tetragonal KO4Ru (I41/a)
functional: r2SCAN
average spin moment per Ru atom including induced moments: 0.93 μ_B

tetragonal O6RhSbSn (P42nm)
functional: HSE06
computed E_g: 2.65 eV

triclinic As2Au2F12Se6 (P-1)
functional: r²SCAN+rVV10
computed E_g: 1.41 eV

tetragonal CoFeSc6 (I4/mmm)
functional: r2SCAN
average net Bader charge per Sc atom: 0.72 e
average net Bader charge per Fe atom: -2.20 e
average net Bader charge per Co atom: -2.14 e

orthorhombic Co3Hf2 (Cmce)
functional: r2SCAN
worst-axis ρ_0λ: 30.2 ×10⁻¹⁶ Ω m²

triclinic B2FeO4 (P-1)
functional: r²SCAN+U shifted to the HSE06 gap
direct absorption edge (α = 1 μm⁻¹): 4.00 eV
computed absorption threshold measured from the band-gap energy: 0.02 eV
direct absorption edge (α = 10 μm⁻¹): 6.22 eV
direct absorption coefficient at 589 nm: 0.00 per μm
limiting efficiency of a 0.5-micrometre-thick solar cell based on the direct absorption spectrum: 0.0 %

monoclinic Ba3In2Si4 (C2/m)
functional: r2SCAN
Ba 5p electron count per atom (filled states): 5.9
band center ε_5p − E_F of occupied Ba states: -13.83 eV
In 5s electron count per atom (filled states): 1.1
band center ε_5s − E_F of occupied In states: -6.13 eV
In 5p electron count per atom (filled states): 2.2
band center ε_5p − E_F of occupied In states: -3.62 eV

orthorhombic F8MgMn2Pb (Cmmm)
functional: r²SCAN+U
principal EFG component V_zz at the Mn site: 3.56 ×10²¹ V/m²
quadrupole asymmetry parameter for manganese: 0.63
Mn NQCC (absolute value): 28.4 MHz
highest nuclear quadrupole resonance frequency of manganese: 7.98 MHz